Calculated properties

With DFT (PBEsol), we obtain for trigonal TaVN₂ (space group #150) a softest optical mode frequency at q = 0 (negative if unstable) of 143.7 cm^-1, an ab-plane electron-phonon resistivity at 300 K of 24.26 μΩ-cm, a c-axis resistivity due to electron-phonon scattering at 300 K of 21.30 μΩ-cm, an EPC constant λ of 0.132 and an electron MFP at 300 K of 15.73 nm. Calculations on tetragonal Al₂CO (aluminium monoxycarbide) (space group #115) with DFT (PBEsol) yield a softest optical mode frequency at q = 0 (negative if unstable) of 300.2 cm^-1.